First-principles data

[evGW@r²SCAN] MgGeP2 (Fdd2, no. 43): calculated bandgap = 2.16 eV; vs lab value: MgGeP2 (sphalerite, F-43m): band gap = 2.0 eV
[vdW-DF-cx] RhLaP (I4_1md, no. 109), (110) face, 7.2 Å thin film: calculated bandgap = 0.00 eV; vs lab value: bulk RhLaP (I41md): band gap = 0 eV (a metal, no gap)
[HSE06] ZrWCoSi2 (I-4m2), (100) surface, 7.5 Å film: calculated bandgap = 0.00 eV
[TASK] HfSe (I4_1md, no. 109), (100) face, 8.8 Å thin film: calculated bandgap = 0.00 eV